largely disordered AgZr gate electrode on amorphous alumina, with 2 interfacial O atoms per nm²; r²SCAN (remark: a learned potential made the glass; this method failed its lab check); effective work function: 4.071 eV
crystalline Ti3HfN4 gate electrode on amorphous alumina; r²SCAN (remark: a learned potential made the glass; this method failed its lab check); effective work function: 3.058 eV
crystalline Ta3TiC4 on amorphous ZrO2 with 4.5 O/nm² between them; r²SCAN (remark: a learned potential made the glass; this method failed its lab check); effective work function: 3.743 eV
largely disordered CaOs gate electrode on amorphous hafnium oxide; r²SCAN (remark: a learned potential made the glass; this method failed its lab check); effective work function: 3.436 eV
Ir3Pt gate electrode on amorphous hafnium silicate; r²SCAN (remark: a learned potential made the glass; this method failed a lab check: effective work function on HfO₂); effective work function: 5.373 eV
crystalline NbWC2 on amorphous Al2O3; r²SCAN (remark: a learned potential made the glass; this method failed its lab check); effective work function: 4.091 eV
crystalline Mo3HfC4 gate electrode on amorphous alumina, with 4.5 interfacial O atoms per nm²; r²SCAN (remark: a learned potential made the glass; this method failed its lab check); effective work function: 4.485 eV
crystalline BeNi gate electrode on amorphous alumina; r²SCAN (remark: a learned potential made the glass; this method failed its lab check); effective work function: 4.318 eV
Sr3Ru on amorphous HfO2; r²SCAN (remark: a learned potential made the glass; this method failed a lab check: effective work function on HfO₂); effective work function: 3.211 eV
Ta3W gate electrode on amorphous zirconia; r²SCAN (remark: a learned potential made the glass; this method failed a lab check: effective work function on HfO₂); effective work function: 3.911 eV
crystalline MoPt gate electrode on amorphous hafnium silicate, with 4.5 interfacial O atoms per nm²; r²SCAN (remark: a learned potential made the glass; this method failed its lab check); effective work function: 5.201 eV
crystalline YZrN2 gate electrode on amorphous zirconia, with 7 interfacial O atoms per nm²; r²SCAN (remark: a learned potential made the glass; this method failed its lab check); effective work function: 3.560 eV
lanthanum gate electrode on amorphous hafnium silicate; r²SCAN (remark: a learned potential made the glass; this method failed a lab check: effective work function on HfO₂); effective work function: 3.731 eV
crystalline Re3Cr gate electrode on amorphous alumina, with 7 interfacial O atoms per nm²; r²SCAN (remark: a learned potential made the glass; this method failed its lab check); effective work function: 5.330 eV
BeSi3 gate electrode on amorphous hafnium oxide; r²SCAN (remark: a learned potential made the glass; this method failed a lab check: effective work function on HfO₂); effective work function: 3.586 eV
Sr3Hf gate electrode on amorphous silica; r²SCAN (remark: a learned potential made the glass); effective work function: 2.953 eV; work function Φ of the detached electrode: 2.532 eV